Zn2SeBr2 in P-4m2
functional: HSE06+D3
calculated electronic band gap: 3.28 eV

KNa2BP2 in Pnnm, no. 58
functional: r2SCAN+rVV10
calculated electronic band gap: 2.22 eV